| Compound | Space group | System | Theory | Remark | Ratio to the clean film's ballistic conductance (along the same crystal direction) |
|---|---|---|---|---|---|
| copper dialuminide | I4/mcm | freestanding 1.12-nm-thick (101)-oriented thin film, 18-atomic-layer slab, both surfaces Al-terminated, unrelaxed spacing of 0.34 Å to the subsurface Cu layer, ordered H adlayer (4.3 atoms/nm²) on the top surface, T = 300 K, transport along [010] | RPBE on rescaled r2SCAN geometries | not checked against measurements; for the clean film: partly reconstructed from the ideal cut | 0.858 |